Simulation summary

r2SCAN run on Nb2WCoB3 (Cmcm), (130) surface finished: vacuum work function = 4.55 eV
PBEsol run on Cr3Sc2Ge4 (Pnma) finished: bulk modulus K = 153 GPa
r2SCAN+rVV10 run on AuTaWTe5 (Pm) finished: crystal density = 9.02 g cm⁻³, decomposition energy (negative if stable) = 60 meV per atom, E_coh = 4.30 eV atom⁻¹, total density of states (TDOS) at EF = 0.30 per eV per atom
r2SCAN+U run on Co3Cu2O4 (R-3m) finished: crystal density = 6.13 g cm⁻³, decomposition energy (negative if stable) = 157 meV per atom, total density of states (TDOS) at EF = 0.20 per eV per atom
r2SCAN+rVV10 run on CuS2 (P2/m) finished: crystal density = 4.27 g cm⁻³, E_coh = 3.61 eV atom⁻¹, total density of states (TDOS) at EF = 0.419 per eV per atom; vs experimental value: CuS2 (pyrite type, Pa-3): density = 4.24 g/cm³
r2SCAN+rVV10 run on IrLa2CaO6 (P21/c) (remark: the magnetic order is undecided) finished: maximum magnetic moment on an individual atom = 0.49 Bohr magnetons, Js = 0.09 T, lowest energy among non-FM spin configurations, referenced to FM = 1 meV per magnetic atom
r2SCAN+rVV10 run on (010)-oriented Mn2CoBr6 surface (Pnnm) finished: surface energy γ = 0.28 J/m²
r2SCAN+rVV10 run on TiCoZnSb2 (Pm) finished: atomic volume = 19.9 Å³ per atom